RPBE gives B at the Σ = 9 (221)[1-10] symmetric tilt grain boundary in bcc Mo (solute coverage of 1.12 nm⁻²) (remark: the same calculation in r2SCAN missed its lab check) a segregation energy from its most stable site in bulk Mo (negative if bound) (most stable site) of -2.60 eV.